| Formula | Symmetry | Case | Theory | Density of states within about 0.4 eV of the Fermi level [states/eV per atom] |
|---|---|---|---|---|
| RuNi | P3m1, No. 156 | Cu substitutional on Ni (site 3 of 4), doped with 6.25% copper | HSE12 | 0.598 |